DFT results

compound & symmetry & method & remark & enthalpy of formation [eV/atom] & measured \\
\hline
EuNi4Sb2 & P42/mnm & GGA-PBEsol & - & -0.4 & - \\
cubic nickel gallium sulfide (Ni$_2$GaS$_4$) & #227 & LDA & - & -0.6 & - \\
rhombohedral AgIMg$_2$O$_6$ & #146 & SCAN & doubtful: it includes the strain energy of another functional's geometry & -1.5 & - \\
monoclinic Co$_2$GeSiTa$_2$ & #6 & HSE & - & 0.1 & - \\
orthorhombic S$_2$Sb$_2$Se & #71 & MACE-MPA-0 (machine-learned potential) & - & -0.2 & - \\
triclinic rhodium aluminum indium oxide (Rh$_2$AlInO$_8$) & #2 & GGA-PBEsol & - & -1.4 & - \\
LiO4Cl & P42/nmc & GGA-PBEsol & - & -0.6 & LiO4Cl (Pnma): formation enthalpy -380.7 kJ/mol (298 K) \\
tetragonal Ba$_2$AuAg$_3$Pb$_4$ intermetallic & #115 & PET-OMAD-S (machine-learned potential) & - & -0.3 & - \\